Calculated properties

Task: estimate the PBEsol result for aluminum on the silicon site (AlSi) (next to 4 Nb, 9 Si and 1 Ti) in TiNb2Si6 (C222) (1 out of 24).
Answer: D(E) averaged from about 0.4 eV below to about 0.4 eV above EF 0.289 states/eV per atom